First-principles data

When missing O atom near the interface of amorphous HfO₂ with amorphous Al₂O₃ (3.1 Å into the amorphous Al2O3 from interface 2, at a site bonded to 3 Al) is calculated with DFT-HSE06 (remark: one site in one model; the defect moves or rebonds away from this site; not converged with the cell's size; a lower structure may be missing; this method missed its lab check), the +2/0 trap level above the valence band edge of amorphous HfO₂ is 3.92 eV, the depth of the (+2/0) defect level below the conduction band edge of amorphous HfO₂ is 1.63 eV, the +2/0 trap level above the valence band edge of amorphous Al₂O₃ is 3.80 eV and the depth of the (+2/0) defect level below the conduction band edge of amorphous Al₂O₃ is 1.64 eV.
When V_O–H complex near the a-HfO₂/a-SiO₂ interface (0.3 Å into the amorphous HfO2 from interface 1) is calculated with DFT-HSE06 (remark: one site in one model; a metastable level; this method missed its lab check), the +1/0 trap level above the valence band edge of amorphous HfO₂ is 4.70 eV.